Calculated properties

Task: estimate the TPSS result for hcp Sr (space group P63/mmc) (remark: doubtful: it includes the strain energy of another functional's geometry).
Answer: ΔE vs. FCC -1.91 meV/atom

Q: What does r2SCAN meta-GGA give for hcp Au (space group P63/mmc) (remark: doubtful)?
A: The ΔE vs. FCC is 2.50 meV/atom.

Q: What does PET-OMAD-S (machine-learned potential) give for Pb (space group Im-3m)?
A: The ΔE vs. FCC is 37.41 meV/atom.

Q: What does PET-OMat-S (machine-learned potential) give for hexagonal platinum (Pt) (space group P6$_3$/mmc, hexagonal)?
A: The ΔE vs. FCC is 27.02 meV/atom.

Task: estimate the MEAM (force field) result for Cu (space group R-3m).
Answer: ΔE vs. FCC 4.96 meV/atom

Q: What does WC give for hcp iridium (remark: doubtful: it includes the strain energy of another functional's geometry)?
A: The ΔE vs. FCC is 81.70 meV/atom.

Task: estimate the MS2 result for dhcp Pd (space group P63/mmc) (remark: doubtful: it includes the strain energy of another functional's geometry).
Answer: ΔE vs. FCC 16.22 meV/atom